{"formula": "amorphous InGaZnO4 of low density (5.24 g/cm³)", "case": "In atom (neighbours O at 2.03, 2.12, 2.17 and 2.32 Å; nearest metal Zn at 2.96 Å; 1.89 Å from the defect) with the most spin in its sphere at an O vacancy (charge +1; the missing O was bonded to 1 In and 3 Zn; nearest metals In at 1.9 Å, Zn at 2.3 Å, Zn at 2.3 Å, Zn at 2.5 Å and Ga at 3.8 Å)", "xc": "LAK on r2SCAN geometries", "remark": "not checked against measurements; a learned potential made the glass; the isotropic part lacks core polarization; this form is never the stable one in HSE06", "a_iso(¹¹⁵In) [MHz]": 3029, "¹¹⁵In hyperfine coupling tensor principal component (smallest in magnitude) [MHz]": 2952, "intermediate-magnitude principal value of the ¹¹⁵In hyperfine tensor [MHz]": 2959, "strongest principal hyperfine coupling to the indium-115 nucleus [MHz]": 3177}